compound & system & method & remark & Zn 2p3/2 core-level binding energy (CLBE, from the surface's pre-adsorption vacuum level, aligned to one measured peak) [eV] \\
\hline
ZnO(0001) (wurtzite, hydroxylated, 5.6 bridging OH/nm²) & surface Zn atom (bonded to 3 O, and to C of the adsorbate; 1.0 Å below the adsorbate-free surface's top heavy atom) beside reacted AlEt3 (split into C4H10Al (on O) and C2H5 (on Zn)), coverage 0.92 × 10¹⁴ cm⁻² & HSE06 ΔSCF on r2SCAN+rVV10 geometries & its lab check passed, but had no case like this; the slab has an unscreened polarization field; the slab's own field lowers the top's lines by roughly 0.2 eV against the substrate's; its calibration, in a metal, may not carry over; other products may be lower & 1023.70 \\